nitrogen substituting for oxygen in amorphous indium gallium oxide with In:Ga = 1:2, in place of an O atom that had two Ga neighbors at 1.84 and 1.88 Å and one In neighbor at 2.17 Å | HSE06 (relaxed in HSE06) (remark: a learned potential made the glass; not checked against measurements, and a related check on crystals missed; one site in one model; includes a lasting rearrangement of the glass) | donor ionization energy (0/+) 0.74 eV | E(-/+) - E_VBM 2.01 eV | E(0/+) - E_VBM 2.11 eV
4H-silicon carbide [P6_3mc, No. 186], N-for-C substitution adjacent to a P-for-Si substitution, 4H polytype, charge 0, on the C site with 4 Si at 1.88 to 1.90 Å and the Si site with 4 C at 1.88 to 1.89 Å, atom: C with 1 P at 1.81 Å and 3 Si at 1.88 to 1.91 Å, 1.8 Å from the defect | r2SCAN ΔSCF (remark: such values missed their lab check) | ΔEB(C 1s) relative to the same site in the perfect lattice 0.56 eV | C 1s binding energy minus its site-averaged value in the defect-free lattice 0.54 eV | initial-state contribution to the C 1s core-level shift relative to the same site in the perfect crystal 0.67 eV | final-state relaxation contribution to the C 1s BE shift from the perfect-lattice value at the same site -0.11 eV
aqueous Ge–Si cleavage reaction between HF2⁻ and Ge(OSiH3)(SiH3)2-SiH3 (a molecular model of SiGe with a native oxide overlayer), 3 extra explicit H2O, [etchant] = 1 M, associative pathway | PBE0-D3(BJ)/SMD//B3LYP-D4 (remark: this method missed its lab check; ωB97M-V's barriers for Ge and SiGe are far above those from measured etch rates) | ΔG‡ at 25 °C (maximum rise in G from the reactants or any prior minimum) 154.8 kJ/mol | lg(k/s⁻¹) per bond from Eyring theory at 25 °C and c(etchant) = 1 mol/L -14.3
gaseous Zn(tmeda)Cl2, from the crystal with space group P21/c, 4 formula units per primitive cell | rev-vdW-DF2 | molecular dipole moment 8.17 D | lowest harmonic frequency 37 1/cm | average Zn–Cl bond length 2.189 Å | average Zn–N bond length 2.186 Å